Task: estimate the r2SCAN+rVV10 result for the reaction Si-N + H2S → Si-SH + H-N of one molecule with one Si-N bond in amorphous Si3N4 (at one 1.82 Å bond picked for a low transition state, with the attacked Si bonded to 4 N, and the leaving N to 3 Si at angles of 90° and 134° to the bond, in the product) (remark: a learned potential made the glass; other bonds change too).
Answer: Si–N distance (attacked atom to leaving atom) 3.23 Å, distance of the molecule's sulfur atom from the attacked silicon atom 2.35 Å, S–H distance (S from the molecule, H the transferred atom) 3.68 Å and leaving N–transferred H separation 1.02 Å